compound; space group; system; functional; remark; result
shorted FeCAP made of (001)-oriented Pca21 Hf0.5Zr0.5O2 and (100)-oriented, oxygen-terminated RuO2 electrodes; -; 8 cation planes thick, ordered alloy, rutile RuO2 strained to fit the film, abrupt single-domain model, polarization counted from cubic fluorite, with 1/2 H added for each outermost cation at its top interface, polarized away from the top interface; PBEsol with a finer k-mesh on r²SCAN+rVV10 geometries; "the same calculation in HSE06 missed its lab check; sensitive to spin"; "electron injection barrier at the electrode from which the polarization points away 2.65 eV; electron Schottky barrier height with polarization pointing toward the interface 1.66 eV; φBp at the interface where P points from the electrode into the film 1.37 eV; EF − EV at the interface that the polarisation points towards 2.36 eV"
gaseous LaH(tBu)2; -; name: bis(tert-butyl)hydridolanthanum; ωB97X-D3(BJ); -; "q_Hirshfeld(La) 0.66 e; Hirshfeld charge of the lone H atom attached to the central La atom -0.31 e; Hirshfeld charge on each tert-butyl ligand -0.17 e"
CH2NH2(ads) on Ni2Al3(10-11) with Al termination; -; -; rev-vdW-DF2; -; "net atoms-in-molecules (AIM) charge of the adsorbate -0.82 e; ΔΦ upon adsorption (1 adsorbate per 1.21 nm²) -0.46 eV; highest harmonic wavenumber of the adsorbate 3355 cm^-1"
GaAs; -; Si–Si complex (Si_{As}–Si_{As}), in its lowest form at each charge; r²SCAN; the pair may not be bound; "(-1/-2) double acceptor level above the valence band 0.25 eV; pressure derivative of the (-1/-2) level position above the valence-band maximum 6 meV/GPa; d[EC − ε(-1/-2)]/dP 105 meV/GPa"
cubic BN; -; substitutional Zr impurity at the B site (Zr_{B}), neutral, 1 unpaired electron, 1e20 defects/cm³, 300 K, relaxation-time approximation; r²SCAN + T-matrix and Boltzmann transport; "this method missed its lab check; leaves out scattering by the defect's spin or reorientation; the force constants are rough"; "cut-off frequency below which phonon modes account for 50% of the lattice heat conduction 12 THz; phonon mean free path at 50% cumulative thermal conductivity 74 nm"
β-Ga2O3; -; S–Mg complex (S_{O}–Mg_{Ga}), charge 0, spin 1/2, on the O site with 3 Ga at a mean 1.91 Å and the Ga site with 6 O at a mean 2.00 Å, about C1 symmetry, nucleus: Mg with 5 O at 1.97 to 2.14 Å and 1 S at 2.55 Å, part of the defect, 2.55 Å from the atom with the most spin; r²SCAN on HSE06 geometries; "this charge is never the stable one; the isotropic part lacks core polarization"; "A_iso(²⁵Mg) -1.32 MHz; axial component b of the ²⁵Mg hyperfine tensor (A∥ = A_iso + 2b) -0.90 MHz"
RhCl(CO)2* → RhCl(CO)* + CO* on the Al/Rh-terminated RhAl(110) surface with 15.8 preadsorbed Al atoms/nm²; -; 1.01 nm² cell; RPBE//rev-vdW-DF2; "the surface itself rearranges; a bond is so stretched that an adsorbate may be little more than its pieces; an adsorbed state may be short-lived; it may split as it lands; the barrier may be far too high, as the path may not begin at the reactant's lowest pose; the saddle has no imaginary mode on a rigid slab"; barrier height from the adsorbed reactant to the transition state 0.33 eV
bare, unpassivated (101) surface of the anatase polymorph of TiO2; -; Si atom (bonded to 2 H and 2 I) of intact adsorbed SiH2I2, coverage 0.86 per nm²; r²SCAN+rVV10; at best metastable, as a reacted form is lower; "distance from Si to its nearest bonded H neighbour 1.47 Å; longest Si–H bond length 1.48 Å; bonded Si–I distance 2.45 Å; height along the surface normal, measured from the adsorbate-free slab's topmost heavy atom 2.8 Å"
ScN; Fm-3m; in shear on (001) along [110], other stresses relaxed; GGA-PBEsol; "not checked against measurements; in r2SCAN an instability sets in before the peak"; engineering shear strain at peak shear stress 24.5 %
ZrSi2 deposition via ZrF4(g) + 4 SiHCl3(g) + 4 H2(g) → ZrSi2(s) + 2 SiF2(g) + 12 HCl(g); -; -; optB88-vdW//rev-vdW-DF2; this method missed its lab check, putting depositions too far uphill; "ΔE_elec of reaction 12.17 eV; ΔG at 200 °C with each gas at 1 bar 8.60 eV; ΔG at 300 °C with each gas at 1 bar 7.89 eV; ΔG at 400 °C with each gas at 1 bar 7.17 eV"
a free-standing (011) film of 12 cation layers cut from polar orthorhombic (Pca21) ZrO2; -; polar axis c, with 3 H2O taken up on each face and 1 × (H⁺ taken off on the positive face and H⁺ added on the negative face) per 38 Å² cell; PBEsol on r²SCAN+rVV10 geometries; "not checked against measurements; the bare film is only metastable"; energy change per cell on H2O uptake, relative to the bare film (negative if favourable) -9.622 eV
initially bare tetragonal SrTiO3(001), TiO2-ended, after replacing 2.5 O per nm² by S; -; reaction O(surface) + H2S(g) → S(surface) + H2O(g), 1.21 nm² cell; rev-vdW-DF2//r²SCAN+rVV10; "not checked against measurements; a rebuilt layer, which a real surface needn't reach"; "mean reaction energy between zero coverage and this coverage -0.24 eV; mean differential reaction energy over the coverage step from 0.8 per nm² to this coverage -0.45 eV"
(110) CoF2; -; reaction Co* + F* + HCl(g) → CoCl* + HF(g) at a top Co atom (originally bonded to 5 F), 1.25 nm² cell; r²SCAN+rVV10; not checked against measurements; ΔE_rxn for the ligand-uptake step -0.46 eV
α-Al2O3; -; Zn–C complex (Zn_{Al}–C_{Al}), in its lowest form at each charge; DD-r²SCAN; not checked against measurements; "minimum principal component of the elastic dipole tensor for q = 0 (positive = expansive) 5.8 eV; median of the three elastic dipole tensor eigenvalues for the defect with charge 0 (positive when the crystal tends to expand) 8.5 eV; maximum eigenvalue of the elastic dipole tensor Pij for q = 0 (positive = expansive) 16.2 eV"
wz-Al0.75Sc0.25N:Ca,Ti with 8.33% Ca and 8.33% Ti as percentages of all cation sites; -; stress-free, one quasi-random Al28Sc12Ti4Ca4N48 cell, uniform polarization reversal through the layered hexagonal structure; r²SCAN+rVV10; -; "mean anion shift relative to the cation sublattice 1.027 Å; effective charge of an anion over its travel -3.07 e"
N_O near the SiO2/Al0.25Ga0.75N polar-face interfaces; -; 2.5 Å into the amorphous SiO2 from interface 2, the N face, (000-1), of Al0.25Ga0.75N against SiO2, at a site bonded to 2 Si, Fermi level at the VBM of Al0.25Ga0.75N, against N2 molecules and O2 molecules; r²SCAN; "one site in one model; includes a wider rearrangement of the stack; not converged with the cell's size; not checked against measurements"; formation energy (q = +2) 4.16 eV
initially bare Al(100), then modified (added F: 3.1 per nm²); -; recoil ejection of F from the surface, kick along the outward normal to the F atom, which has 1 F-Al bond to the surface and is outermost, 1.27 nm² cell at 0 K, one trajectory after a recoil of 8.192 eV; r²SCAN molecular dynamics; -; "height gained by the fluorine atom after 6.17 fs 0.53 Å; height gained by the fluorine atom after 13.57 fs 1.06 Å; height gained by the fluorine atom after 21.19 fs 1.51 Å; height gained by the fluorine atom after 32.42 fs 2.04 Å; height gained by the fluorine atom after 45.57 fs 2.57 Å; height gained by the fluorine atom after 57.59 fs 3.01 Å"
amorphous Al2O3 sandwiched between Mo(110) electrodes with 6.2 additional O atoms/nm²; -; "O atom (bonded to 2 Al at 1.70 to 1.72 Å with an angle of 142°; 3.1 Å from the defect's centre; 2.7 Å into the amorphous Al2O3 from the electrode's outer plane) at Si on Mo's site (0.3 Å into the electrode from the electrode's outer plane) in a stack"; PBEsol ΔSCF on r²SCAN geometries; "atoms' shifts narrowly missed their lab check; one small model of the interface; the stack has a lower, rebuilt form"; "ΔBE (O 1s, same atom, with defect minus without) -0.69 eV; O 1s binding-energy shift excluding final-state screening, vs. the same atom with no defect -1.08 eV; O 1s chemical shift due to final-state effects, relative to the same atom in the defect-free system 0.39 eV"
Hf; P63/mmc; Au on Hf's site; optB86b-vdW on r²SCAN geometries; not checked against measurements; heat of solution of Au from bulk gold -0.62 eV
InSb (F-43m) at a substitutional Si doping level of 9.0×10²⁰ cm⁻³ (Sb-site dopant fraction x = 6.25%); -; periodic array of neutral dopants, at the undoped r2SCAN+rVV10 lattice, no spin-orbit coupling; r²SCAN; not checked against measurements; free-hole density normalized to the dopant density (p/N_dop) 1
Cs/1H-NbS2 free-standing monolayer with one S2 double vacancy, both S atoms of a column removed (one Cs atom); -; -; RPBE on rev-vdW-DF2 geometries; not checked against measurements; activation energy for penetration of the sheet from the site where it lands 5.05 eV
amorphous In-Zn oxide (In:Zn = 1:3); -; "H atom (neighbours Zn at 1.62 Å (which has 3 O), Zn at 1.93 Å (4 O), In at 2.22 Å (5 O); nearest O at 2.37 and 2.77 Å) at interstitial H (charge -1; as H on metal; nearest metals Zn at 1.6 Å, Zn at 1.9 Å, In at 2.2 Å, Zn at 3.0 Å and Zn at 3.1 Å)"; r²SCAN; "such values missed their lab check, which had only other elements; a learned potential made the glass; usually not the lowest form at this charge"; "²H NMR quadrupolar coupling parameter C_Q 0.058 MHz; asymmetry ηQ of the quadrupole coupling tensor 0.44"
paraguanajuatite (Bi2Se3); -; substitutional B impurity at the Se site (B_{Se}), on the 3a site with 6 Bi neighbours at a mean 3.07 Å, with the pure elements as reservoirs; HSE; not checked against measurements; "defect formation energy of the +3 charge state for EF at the valence band edge 1.48 eV; defect formation energy of the -3 charge state for EF at the valence band edge 6.33 eV"
amorphous In-Ga-Zn oxide (In:Ga:Zn = 3:1:1); -; "In atom (bonded to 5 O; 3.42 Å from the defect) at an O vacancy with one H 2.1 Å away (charge -1; as H on metal; the missing O was bonded to 1 In and 3 Zn; the metals nearest to the vacant site are Zn at 1.6 Å, Zn at 1.9 Å, In at 2.0 Å, Zn at 2.7 Å and Zn at 3.3 Å)"; HSE06 on r²SCAN geometries; "such values missed their lab check, which had only other elements; a learned potential made the glass; it may ionize in a larger cell; metals trap two of the electrons, and in HSE06 such forms are almost never as stable as charge +1; the sign means little, as η is near 1"; C_Q (e²qQ/h) of ¹¹⁵In 290 MHz